LaTa2NbN6 (C2/m)
functional: r²SCAN
mean atomic volume: 14.9 A^3/atom

CuSnO3 (P-1), double counting: following, bands: r2scan, kelvin: 600
functional: r2SCAN+DMFT at 600 K, paramagnetic
maximum persistent local magnetic moment along one axis in the paramagnetic state (DMFT): 0.88 μB
largest instantaneous local magnetic moment along one axis from DMFT: 0.95 μB

B₂TeS₂ (P1, no. 1)
functional: r2SCAN+rVV10
net magnetization: 0.00 Bohr magnetons per atom

LiAlCr₄O₆ (C222, no. 21), element: Cr
functional: PBEsol+U+V (U and V by linear response)
maximum local magnetic moment (PBEsol+U+V): 3.01 μB

ZnTaN2 (P3m1)
functional: r²SCAN
mean atomic volume: 13.0 A^3/atom

Mn2B5 (P63/mmc)
functional: PBEsol
E_form: -0.36 eV atom⁻¹

AlHfVO₆ (P2₁/c, no. 14)
functional: r²SCAN
crystal density: 6.52 g cm⁻³
formation energy ΔEcp relative to the most competing phases: 30 meV atom⁻¹
energy of cohesion: 6.66 eV atom⁻¹

FeGa2S5 (Pnma)
functional: r2SCAN+rVV10
mean atomic volume: 20.1 A^3/atom

Pb₃(PO₄)₂ (lead(II) phosphate) (P3, no. 143)
functional: r2SCANh
computed VBM–CBM gap: 4.49 eV

Sr₄S₃ (P4/mmm, no. 123)
functional: r²SCAN
computed VBM–CBM gap: 0.00 eV

CoSn₂O₆ (P1̄, no. 2)
functional: r2SCAN+U+rVV10
net magnetization: 0.00 Bohr magnetons per atom

BeAlBO₄(010) surface (Pc, no. 7)
functional: r²SCAN
surface energy per unit area: 1.22 J m-2

CdAl₂SnAs₄ (I4̄2m, no. 121)
functional: r2SCAN+rVV10
crystal density: 4.83 g cm⁻³
formation energy ΔEcp relative to the most competing phases: 15 meV atom⁻¹
energy of cohesion: 3.45 eV atom⁻¹

Ga₇C (P1̄, no. 2)
functional: r²SCAN
crystal density: 5.71 g cm⁻³
formation energy ΔEcp relative to the most competing phases: 37 meV atom⁻¹
energy of cohesion: 3.40 eV atom⁻¹
density of states at the Fermi level: 0.14 per eV per atom

RuIr₂O₇ (P2₁2₁2, no. 18)
functional: r2SCAN+rVV10
E_form: -0.96 eV atom⁻¹

GaNbTe₃ (C2, no. 5)
functional: r2SCAN+rVV10
mean atomic volume: 29.4 A^3/atom